Calculations on Ag₂B₂TeSe₃ [C2] with SevenNet-l3i5 (machine-learned potential) (remark: doubtful: the cell and its end members may not have kept one structure) yield an energy of mixing from AgBSe2 and AgBTe2 in the I-42d structure of 3.766 meV/atom.